Calculated properties

Task: estimate the DFT-r2SCAN result for a Σ13(320) grain boundary in Mo with its roomy atom taken out and its tight atom taken out.
Answer: mean segregation energy ΔE$_{seg}$ per point defect -2.76 eV, E$_{GB}$ 2.204 J/m^2 and volume expansion per unit boundary area 0.274 Å

Task: estimate the HSE06+SOC result for boron replacing silicon at site 4, surrounded by 3 Ti, 2 Ge and 2 Si, in an amorphous Ti$_{0.50}$(Si,Ge)0.50 film contacting Si$_{0.5}$Ge$_{0.5}$ (sample 4).
Answer: segregation energy E$_{seg}$ from the bulk -0.66 eV and ΔΦ$_{Bn}$ -0.081 eV

Q: What does HSE06 (CP2K, on a learned potential's structure, auxiliary basis: admm-tz2p) give for B hopping along Si²⁺-O-Si⁴⁺ at a Si(001)/SiO2 interface, model A (across 27: Si-O-Si 161°) with charge +1?
A: The formation energy ΔE$_f$ w.r.t. the atom in c-Si and a host carrying the same net charge is 1.42 eV.

Task: estimate the HSE06+SOC result for substitutional C on Si site 1 (2 Ge and 2 Si neighbors) in layer 3 of the a-Ti$_{0.62}$(Si,Ge)0.38/Si$_{0.5}$Ge$_{0.5}$ interface (sample 1).
Answer: segregation energy E$_{seg}$ from the bulk 0.05 eV and ΔΦ$_{Bn}$ -0.045 eV